First-principles data

Calculations on a (100)-oriented TiO2/HfO2 superlattice in the rutile structure (2 and 1 cation planes in turn, stress-free, space group Pnn2, the ideal rutile cell's axes) with DFT (PBEsol) (remark: not checked against measurements; the rutile cell can't hold a distortion that may lower it; undoped rutile TiO2 comes out much too soft) yield a polar displacement parallel to a averaged over titanium sites of 0.000 Å, a b component of the average Ti polar displacement of 0.000 Å and an avg. Ti polar shift ∥ c of 0.178 Å.

With DFT (PBEsol), we obtain for anatase TiO2 with 2 Dy for Ti and 1 O vacancy in 8 formula units (lowest arrangement found, stress-free, space group P1, the ideal anatase cell's axes a ≤ b) (remark: not checked against measurements; the anatase cell is probably only metastable; the anatase cell is partly reconstructed; an anion lies between two sites, so this means little; includes local shifts around the defects) a polar displacement parallel to a averaged over titanium sites of 0.040 Å, a b component of the average Ti polar displacement of 0.004 Å, an avg. Ti polar shift ∥ c of 0.054 Å and a P_ion (formal charges) of 13.4 μC/cm².

With DFT-LDA, we obtain for oxygen-deficient Y-doped rutile TiO2 (2 Ti-site Y and 1 O vacancy in 8 f.u.) (lowest-energy ordering sampled, (001) thin film, biaxial misfit strain of 0%, Imm2 structure, undistorted rutile axes labeled so that a ≤ b) (remark: not checked against measurements; undoped rutile TiO2 comes out much too soft; includes local shifts around the defects) a polar displacement parallel to a averaged over titanium sites of 0.076 Å, a b component of the average Ti polar displacement of 0.076 Å, an avg. Ti polar shift ∥ c of 0.000 Å and a P_ion (formal charges) of 9.7 μC/cm².

Calculations on perovskite-structured CaTiO3 (Pm phase under (001) epitaxial strain of -2%, referred to pseudocubic axes a ≤ b) with DFT-LDA (remark: not checked against measurements) yield a polar displacement parallel to a averaged over titanium sites of 0.000 Å, a b component of the average Ti polar displacement of 0.000 Å and an avg. Ti polar shift ∥ c of 0.062 Å.

With DFT-LDA, we obtain for Ba-doped SrTiO3 perovskite (3 Ba replacing Sr per 4 f.u.) (lowest arrangement found, (111) film at -2% biaxial strain, space group Pm, pseudocubic axes a ≤ b ≤ c) (remark: not checked against measurements; functionals disagree on how polar it is; for one orientation of the dopants; omits the quantum motion that keeps real SrTiO3 non-polar; includes local shifts around the defects) a polar displacement parallel to a averaged over titanium sites of 0.030 Å, a b component of the average Ti polar displacement of 0.035 Å and an avg. Ti polar shift ∥ c of 0.035 Å.

Calculations on oxygen-deficient Al-doped rutile TiO2 (2 Ti-site Al and 1 O vacancy in 8 f.u.) ((100) epilayer, +1% biaxial strain, most stable atomic arrangement identified, sp. gr. P1, crystallographic axes of ideal rutile) with DFT-LDA (remark: not checked against measurements; undoped rutile TiO2 comes out much too soft; includes local shifts around the defects) yield a polar displacement parallel to a averaged over titanium sites of 0.034 Å, a b component of the average Ti polar displacement of 0.037 Å, an avg. Ti polar shift ∥ c of 0.046 Å and a P_ion (formal charges) of 12.4 μC/cm².

Calculations on RP-phase Sr4Ti3O10 co-doped with 1 La at the Sr site and 1 Al at the Ti site per 2 f.u. (lowest arrangement found, stress-free, space group C2, the ideal Ruddlesden-Popper cell's axes a ≤ b) with DFT-LDA (remark: not checked against measurements; includes local shifts around the defects) yield a polar displacement parallel to a averaged over titanium sites of 0.000 Å, a b component of the average Ti polar displacement of 0.000 Å and an avg. Ti polar shift ∥ c of 0.005 Å.

With r²SCAN+rVV10, we obtain for oxygen-deficient Al-doped rutile TiO2 (2 Ti-site Al and 1 O vacancy in 8 f.u.) (coherent (110) epitaxy on MoO2, most stable of the configurations tested, P1, ideal rutile setting with a ≤ b) (remark: not checked against measurements; undoped rutile TiO2 comes out much too soft; includes local shifts around the defects) a polar displacement parallel to a averaged over titanium sites of 0.004 Å, a b component of the average Ti polar displacement of 0.007 Å and an avg. Ti polar shift ∥ c of 0.022 Å.

Calculations on perovskite SrTiO3 with 4 Ca for Sr in 8 formula units (one quasi-random cell, (001) film clamped to the lattice of SrRuO3, space group Pm, pseudocubic axes a ≤ b) with DFT-LDA (remark: not checked against measurements; the perovskite cell's tilts and polarity may come from its cation order; for one orientation of the dopants; omits the quantum motion that keeps real SrTiO3 non-polar; includes local shifts around the defects) yield a polar displacement parallel to a averaged over titanium sites of 0.146 Å, a b component of the average Ti polar displacement of 0.061 Å and an avg. Ti polar shift ∥ c of 0.000 Å.

With DFT (PBEsol), we obtain for perovskite SrTiO3 ((001) film at +0.5% biaxial strain, space group Ima2, pseudocubic axes a ≤ b) (remark: not checked against measurements; its symmetry isn't settled; omits the quantum motion that keeps real SrTiO3 non-polar) a polar displacement parallel to a averaged over titanium sites of 0.072 Å, a b component of the average Ti polar displacement of 0.072 Å and an avg. Ti polar shift ∥ c of 0.000 Å.

With DFT-LDA, we obtain for zinc-doped TiO2 anatase (2 Zn in place of titanium and 2 vacant oxygen sites in 8 formula units) (lowest-energy configuration found, zero stress, space group P21, axes of the ideal anatase cell with a ≤ b) (remark: not checked against measurements; the anatase cell is probably only metastable; the anatase cell is partly reconstructed; an anion lies between two sites, so this means little; includes local shifts around the defects) a polar displacement parallel to a averaged over titanium sites of 0.000 Å, a b component of the average Ti polar displacement of 0.000 Å, an avg. Ti polar shift ∥ c of 0.044 Å and a P_ion (formal charges) of 12.7 μC/cm².

With r²SCAN+rVV10, we obtain for (Al + Ta)-doped rutile TiO2 (8-f.u. cell, Ti sites substituted with 1 Al and 1 Ta) (coherent epitaxial (101) film on RuO2, most stable of the arrangements tested, P1 structure, in the ideal rutile frame) (remark: not checked against measurements; for one orientation of the dopants; undoped rutile TiO2 comes out much too soft; includes local shifts around the defects) a polar displacement parallel to a averaged over titanium sites of 0.019 Å, a b component of the average Ti polar displacement of 0.018 Å, an avg. Ti polar shift ∥ c of 0.033 Å and a P_ion (formal charges) of 6.9 μC/cm².